First-principles data

Within r²SCAN, Ra2MgPoO6 (space group Fm-3m) is found to have a volume of 14.9 Å³ per atom.

Within r2SCAN+rVV10, TlVMo3S8 (space group P63/mmc) is found to have a volume of 22.1 Å³ per atom.